Simulation summary

ZnCdSb2Te4Cl2 in C2/m | HSE06 | heat of formation: -0.44 eV/atom
HfMoSi in Pnma | HSE06 (remark: doubtful: it includes the strain energy of another functional's geometry) | heat of formation: -0.77 eV/atom
BaCa2MgSe4 in Cmcm | PBEsol | heat of formation: -1.81 eV/atom
InTeS in P21/c | PBEsol | heat of formation: -0.37 eV/atom